DFT results

| Formula | Space group | Functional | Remark | Mixing enthalpy with respect to Fd$\bar{3}$m MgGa$_{2}$O$_{4}$ and Fd$\bar{3}$m CdGa$_{2}$O$_{4}$ [meV/atom] |
|---|---|---|---|---|
| MgCdGa$_{4}$O$_{8}$ (magnesium cadmium gallium oxide) | F$\bar{4}$3m, cubic | DFT (r2SCAN) | doubtful: it includes the strain energy of another functional's geometry | 13.43 |